Simulation summary

1. AlN (F-43m), antiphase domain boundary on (112), after in-plane rigid-body translation from the ideal structure, average of two inequivalent boundaries: r²SCAN (remark: not checked against measurements; the two boundaries charge each other, so it depends on their spacing) fault energy per unit area 6711 mJ/m²
2. polar orthorhombic (Pca21) HfO2 with Sc on 6.25% of the cation sites and compensating vacancies on 1.56% of the O sites, no applied stress, one quasirandom Hf30Sc2O63 supercell, single-domain homogeneous reversal by way of the T phase (P4_2/nmc): r2SCAN+rVV10 mean anion displacement relative to the cations 0.543 Å, path-averaged effective charge of an anion -1.95 e